Calculated properties

CaIrS3 in Cmcm by LDA (VWN) -> calculated band gap 0.00 eV